In the lab, Mn2GeO4 (Pbam) shows a density of 5.69 g/cm³ (high-pressure form, orthorhombic, X-ray density, X-ray diffraction). Calculations on Sr2PbO4-type manganese orthogermanate with r2SCAN+U yield a density of 5.66 g/cm³ and an energy above competing phases of 10 meV/atom.